crystal & case & method & remark & IR intensity per cell with the field normal to the surface [km/mol] \\
\hline
hydroxylated ($\bar{1}$11) surface of monoclinic HfO$_{2}$ with 2.3 terminal OH/nm² and 2.3 bridging OH/nm² & band of the bend of OH bonded to two Hf (the lower in wavenumber of 2 such; one mode per cell) at the reacting site before the step O-H* + InMe3 → O-InMe2* + CH4, in-plane cell area of 1.3 nm² & rev-vdW-DF2 & not checked against measurements & 29 \\
hydroxylated α-Al2O3(0001), with 15.3 bridging OH per nm² & band of the O-H stretch of hydrogen-bonded OH bonded to two Al (one mode per cell) at the reacting site after the step O-H* + HfCl4 → O-HfCl3* + HCl, 1.4 nm² cell & r²SCAN+rVV10 & not checked against measurements; the product may have lower forms & 68 \\
Si(100)-(2×1), with one NH2 and one H on each dimer, and every NH2 on the same side of the row & band of the wag of NH2 bonded to Si (the lower in wavenumber of 2 such; one mode per cell) at the reacting site after the step N-H* + MoO2Cl2 → N-MoO2Cl* + HCl, 1.2 nm² cell & rev-vdW-DF2 & not checked against measurements; the product may have lower forms & 41 \\
amorphous InGaZnO4 with 6.9 OH per nm² & band of the symmetric C-H stretch of CH3 bonded to Ga (one mode per cell) at the reacting site after the step O-GaMe2* + H2O → O-GaMe(OH)* + CH4 (earlier: GaMe3 binds at O-H and loses Me as CH4), 1.2 nm² cell & DFT (PBEsol) & not checked against measurements; one small patch, and a learned potential made the glass; the product may have lower forms & 3.9 \\